Calculated properties

Task: estimate the DFT-r2SCAN result for YSiB (I41md).
Answer: magnetic moment 0.00 Bohr magnetons per atom

Q: What does DFT-r2SCAN give for hexagonal SrPd3Ga2 (P6/mmm)?
A: The volumetric mass density is 8.19 g/cm^3, the cohesive energy Ec is 4.11 eV/atom and the electronic density of states at the Fermi level N(EF) is 0.191 per eV per atom.

Task: estimate the DFT-r2SCAN result for 1T-Nb2CS2.
Answer: formation enthalpy -1.03 eV/atom

Q: What does strained cells' stresses (r2SCAN) give for tetragonal Ac2O2Te (I4/mmm) (temperature: 300, bands: hse06, carriers: holes, doping: 19)?
A: The longitudinal modulus used as AMSET input is 109 GPa.

Task: estimate the DFT-r2SCAN result for K2CoTlH6 (Fm-3m).
Answer: formation enthalpy -0.17 eV/atom

When SnS (Pnma) is measured, the formation enthalpy is -100 kJ/mol (298 K).
Q: What does HSE06+D3 give for orthorhombic SnS (Pmn2_1)?
A: The formation enthalpy is -0.46 eV/atom.

Q: What does r2SCAN+rVV10 give for La4B2N5 (C2/m)?
A: The formation enthalpy is -1.59 eV/atom.

Task: estimate the DFT-r2SCAN result for KTlCl2 (Fm-3m).
Answer: calculated band gap 4.25 eV

Task: estimate the DFT-r2SCAN result for orthorhombic BaB2C6 (Cccm).
Answer: formation enthalpy -0.24 eV/atom

Task: estimate the phonons alone in PBEsol, at 300 K result for tetragonal La2LuSn (P4/mmm).
Answer: electron mean free path at 300 K 2.4 nm

Task: estimate the DFT-r2SCAN result for Co3SnN (Pm-3m).
Answer: atomic volume 11.4 Å^3/atom

Task: estimate the DFT-r2SCAN result for SrCuGe (P-6m2).
Answer: volumetric mass density 5.31 g/cm^3, energy relative to competing phases 21 meV atom⁻¹, cohesive energy Ec 3.65 eV/atom and electronic density of states at the Fermi level N(EF) 0.59 per eV per atom